{"formula": "ilmenite NiTiO3", "case": "Te-for-Ti substitution (Te_Ti), sublattice concentration 1/8", "xc": "TASK", "remark": "not the ground state", "net spin moment of the cell [μB]": 16, "largest spin moment on one atom [μB]": 1.681}
{"formula": "Pb2HfTiO6", "sg": "P-1, triclinic", "case": "N-for-O substitution (N_O) (site 6 of 6), sublattice concentration 1/24", "xc": "LMBJ", "net spin moment of the cell [μB]": 1, "largest spin moment on one atom [μB]": 0.570}
{"formula": "ScHf2NbO8", "sg": "I-4, tetragonal", "case": "neutral Sc-on-Hf antisite defect (Sc_Hf) (8-fold site), 24-site supercell", "xc": "WC", "remark": "doubtful: the moment doesn't fit the electron count, so bands are partly filled on this k-mesh", "net spin moment of the cell [μB]": 0.897, "largest spin moment on one atom [μB]": 0.054}
{"formula": "In4Ga4SeTe7", "sg": "Pm", "case": "Ge substituting for Ga (site 2 of 4), 1 in 8", "xc": "HSE06+D3(BJ)", "remark": "doubtful", "net spin moment of the cell [μB]": 0.500, "largest spin moment on one atom [μB]": 0.083}
{"formula": "MgCN2", "sg": "P6_3/mmc, hexagonal", "case": "B-for-C substitution (B_C), doped with 25% boron", "xc": "PBEsol", "remark": "doubtful", "net spin moment of the cell [μB]": 0.302, "largest spin moment on one atom [μB]": 0.084}
{"formula": "ZnMoO4", "sg": "P2/c, monoclinic", "case": "Ti-for-Zn substitution (Ti_Zn), sublattice concentration 1/4", "xc": "BEEF-vdW", "remark": "doubtful: the moment doesn't fit the electron count, so bands are partly filled on this k-mesh", "net spin moment of the cell [μB]": 1.015, "largest spin moment on one atom [μB]": 0.693}
{"formula": "K2VCl3F", "sg": "Immm, orthorhombic", "case": "Se-for-Cl substitution (Se_Cl) (next to 1 V), sublattice concentration 1/15", "xc": "r2SCAN+D3(BJ)-ATM", "remark": "not the ground state", "net spin moment of the cell [μB]": 14, "largest spin moment on one atom [μB]": 2.377}
{"formula": "ReCl2Br2", "sg": "Immm, orthorhombic", "case": "neutral Cl-on-Br antisite defect (Cl_Br) (site 1 of 2), 30-site supercell", "xc": "LDA", "net spin moment of the cell [μB]": 0.000, "largest spin moment on one atom [μB]": 0.765}
{"formula": "zincblende GaSb", "case": "Ta-for-Ga substitution (Ta_Ga), doped with 6.25% tantalum", "xc": "PBE0", "net spin moment of the cell [μB]": 2, "largest spin moment on one atom [μB]": 1.283}
{"formula": "Hf2NbCr2C5", "sg": "R3m, rhombohedral", "case": "neutral Nb vacancy (V_Nb), 40-site supercell", "xc": "r²SCAN", "remark": "doubtful: the cells may differ in a second way, such as a distortion that only some of them made, so their differences needn't come from the stated change", "net spin moment of the cell [μB]": 12.57}
{"formula": "Al3B2N5", "sg": "R3m, rhombohedral", "case": "neutral N vacancy (V_N) (site 2 of 5), 40-site supercell", "xc": "WC", "remark": "doubtful", "net spin moment of the cell [μB]": 0.125, "largest spin moment on one atom [μB]": 0.023}
{"formula": "cubic BaZrO3", "sg": "Pm-3m", "case": "Cr substituting for Zr, 25% Cr", "xc": "PBEsol+U", "net spin moment of the cell [μB]": 2, "largest spin moment on one atom [μB]": 2.453}
{"formula": "Cs2K2HgSb2", "sg": "R-3m, rhombohedral", "case": "Ag-for-Hg substitution (Ag_Hg), sublattice concentration 1/4", "xc": "AM05", "net spin moment of the cell [μB]": 1, "largest spin moment on one atom [μB]": 0.291}
{"formula": "La2Zr2O7 pyrochlore", "case": "Gd-for-La substitution (Gd_La), sublattice concentration 1/8", "xc": "PBEsol", "net spin moment of the cell [μB]": 7, "largest spin moment on one atom [μB]": 6.766}
{"formula": "elpasolite Rb2NaErF6", "case": "Lu-for-Er substitution (Lu_Er), sublattice concentration 1/4", "xc": "PBEsol+SOC", "remark": "doubtful", "net spin moment of the cell [μB]": 8.607, "largest spin moment on one atom [μB]": 2.782, "largest orbital moment on one atom, in size [μB]": 4.405}
{"formula": "RbCrSe2", "sg": "R3m, rhombohedral", "case": "neutral Se vacancy (V_Se) (site 2 of 2), 28-site supercell", "xc": "SCAN+rVV10", "net spin moment of the cell [μB]": 23, "largest spin moment on one atom [μB]": 3.542}